Simulation summary

At the HSE06-D3(BJ)//r²SCAN+rVV10 level, the reaction PH2* + H* → PH* + H2(g) (elimination from an adsorbed fragment; the group's H leaves with the other site's H, and its P atom bonds to that site) at two bonded surface atoms (Ga-PH2 and P-H) on GaP(110) slab, otherwise clean (computational cell spanning 1.25 nm^2) (remark: its k-points omit Γ, so the gap may be too wide; the surface rearranged as it relaxed) shows a calculated band gap of the thin slab before the reaction step (surface states included) of 2.38 eV, a position of the slab's highest filled level on the vacuum scale prior to the reaction step of -6.04 eV and a lowest unoccupied energy level of the starting slab with respect to vacuum of -3.66 eV. According to LDA, lanthanum- and gadolinium-doped Pca2_1 Hf₀.₅Zr₀.₅O₂ with the two dopants on 3.12% and 3.12% of the cation sites respectively and 1.56% of the O sites vacant for charge compensation (zero stress, single Hf₁₅Zr₁₅LaGdO₆₃ SQS, homogeneous polarization switching via the tetragonal phase) (remark: not checked against measurements) has an energy barrier to polarisation reversal, ΔEb of 48.3 meV per formula unit, an energy difference between the reversed and initial states at fixed dopant positions of 29.0 meV per formula unit and a spontaneous polarization Ps (half the switched charge along c) of 50.1 μC/cm2. At the rev-vdW-DF2 on r²SCAN+rVV10 geometries level, the reaction Si-O + HBr → Si-Br + H-O of one molecule with one Si-O bond in amorphous HfSiO4 (at one 1.6 Å bond picked as typical, with the attacked Si bonded to 4 O, and the leaving O to 2 Si at an angle of 131° to the bond) (remark: the same calculation in r2SCAN+rVV10 missed its lab check on reaction energies; a learned potential made the glass; the search is unsure in glasses with a metal; the molecule splits at another bond first; the attacked bond doesn't fully break) shows a reaction energy ΔE referenced to the isolated molecule and the bare glass, negative if favorable of 1.50 eV. At the transition-state theory on rev-vdW-DF2//r²SCAN+rVV10 level, the reaction O-Hf(C5H5)(NMe2)2* + H2O → O-Hf(C5H5)(NMe2)(OH)* + HNMe2 (co-reactant's ligand exchange; following O-H* + HfCp(NMe2)3 → O-Hf(C5H5)(NMe2)2* + HNMe2; the grafted Hf is bonded to one O and one OH of the surface) on non-crystalline HfO₂ with 6.7 surface OH per nm² (1.19 nm² simulation cell) (remark: r2SCAN+rVV10 missed its lab check on barriers; a higher saddle may lie on the way; one patch of a glass that a learned potential made; the barrier may be largely the molecule's release from another site) shows a log10 of the gas-surface reaction rate in s⁻¹ per free site at a reactant gas pressure of 1 Torr and 100 °C of 2.8, a log10 of the gas-surface reaction rate in s⁻¹ per free site at a reactant gas pressure of 1 Torr and 200 °C of 2.7, a log10 of the gas-surface reaction rate in s⁻¹ per free site at a reactant gas pressure of 1 Torr and 300 °C of 2.6, a log10 of the gas-surface reaction rate in s⁻¹ per free site at a reactant gas pressure of 1 Torr and 400 °C of 2.6, a log10 k (s⁻¹) for barrier crossing from the adsorbed state, 100 °C of 3.8 and a log10 k (s⁻¹) for barrier crossing from the adsorbed state, 200 °C of 5.7. At the r²SCAN molecular dynamics level, one impact of a neutral 75 eV Ar atom on clean (0001) surface of ruthenium (normal incidence, aimed 0.1 Å from the center of the widest gap in the top layer, impact parameters 1.46 and 1.58 Å to two top-layer Ru atoms, slab temperature 0 K, depth measured from the topmost host atom (negative above it)) (remark: one trajectory, not a mean) shows a kinetic energy of the projectile at t = 22.5 fs of 39.83 eV, a kinetic energy of the projectile at t = 27.3 fs of 28.73 eV, a kinetic energy of the projectile at t = 30.5 fs of 2.81 eV, a kinetic energy of the projectile at t = 40 fs of 7.14 eV, a kinetic energy of the projectile at t = 62.2 fs of 8.02 eV and a kinetic energy of the projectile at t = 92.5 fs of 8.86 eV. At the rev-vdW-DF2 level, the band of the O-H stretch of OH bonded to three Al (one mode per cell) at the reacting site after the step O-H* + HfCl4 → O-HfCl3* + HCl on hydroxylated α-Al₂O₃(11̄02) surface with 4.1 terminal and 4.1 bridging OH groups per nm² (slab model with a cell area of 1.2 nm²) (remark: not checked against measurements; the product may have lower forms) shows an absolute IR intensity A per cell (E-field perpendicular to the surface) of 10 km/mol. According to HSE06 on r²SCAN geometries, an O atom (bonded to 2 In and 1 Ga at 1.85 to 2.16 Å) in amorphous In-Ga oxide (In:Ga = 1:2) (defect-free, quenched sample 5) (remark: such values missed their lab check; a learned potential made the glass) has a ¹⁷O quadrupolar coupling constant C_Q of 6.31 MHz. According to G0W0@ωB97X-D3(BJ)//ωB97X-D3(BJ), gaseous TaOBr2 (name: dibromooxotantalum) (remark: not checked against measurements) has an electron binding energy of occupied level 1, numbered downward from the highest with degenerate levels taken together of 9.0 eV, an electron binding energy of occupied level 2, numbered downward from the highest with degenerate levels taken together of 11.3 eV, an electron binding energy of occupied level 3, numbered downward from the highest with degenerate levels taken together of 11.6 eV, an electron binding energy of occupied level 4, numbered downward from the highest with degenerate levels taken together of 11.7 eV, an electron binding energy of occupied level 5, numbered downward from the highest with degenerate levels taken together of 11.9 eV and an electron binding energy of occupied level 6, numbered downward from the highest with degenerate levels taken together of 12.0 eV. At the rev-vdW-DF2 level, the band of the skeletal bend at CH bonded to two C and Hf (mixed with the bend of CH bonded to two C and Hf; skeletal bend at Hf bonded to six C and two O; the highest in wavenumber of 3 such; one mode per cell) at the reacting site after the step O-H* + Hf(MeCp)2Me(OMe) → O-Hf(MeCp)Me(OMe)* + MeCpH on (101)-oriented alpha-cristobalite SiO₂ with 4.9 Q3 Si-OH surface sites per nm² (slab model with a cell area of 1.6 nm²) (remark: such values missed their lab check in r2SCAN+rVV10; the product may have lower forms) shows a ν̃_harm of 844 cm^-1. At the ωB97X-D3(BJ) level, the first-order saddle point on the gas-phase protolysis pathway from W(OH)F₅ + H₂O to W(OH)₂F₄ + HF (singlet-state reaction) shows a W-F distance (breaking bond) of 2.24 Å, a MBO of the breaking W–F bond of 0.42, a H-O distance (breaking bond) of 1.27 Å, a MBO of the breaking H–O bond of 0.36, a bond-forming W···O distance of 2.04 Å and a Mayer's bond order for the nascent tungsten-oxygen bond of 0.81. According to ωB97X-D3(BJ), the gas-phase ligand exchange SiH(N(CH3)2)3 + BH3 → SiH2(N(CH3)2)2 + BH2N(CH3)2 has a bond length r(Si–N) (reactant 1, reacting bond) of 1.72 Å, a first-reactant Mayer bond order for the Si–N bond that undergoes reaction of 1.14, an atomic charge of Si in the first reactant from Hirshfeld population analysis of 0.41 e, a reacting B-H bond distance in reactant 2 of 1.20 Å, a B–H Mayer bond order in the second reactant (reacting bond) of 0.98 and a B Hirshfeld charge (reactant 2) of 0.18 e. According to LC-ωPBE-D3(BJ)/SMD//B3LYP-D4, the aqueous cleavage of the Si-O bond of SiF3-OZr(OH)3 (a cluster model of a silicate of Zr) by acid hydrolysis with H3O⁺ (3 further explicit waters, etchant at 1 mol/L, associative path) (remark: this method missed its lab check; the metal has fewer neighbors than in many solids, so may react far more easily than its film; the metal may hold too few waters; forms with a further bridge, which can be much lower, were left out) has a ΔG‡ at 25 °C (maximum rise in G from the reactants or any prior minimum) of 51.7 kJ mol⁻¹ and a per-bond log10 TST rate (rate in s⁻¹) for 1 M etchant at T = 25 °C of 3.7.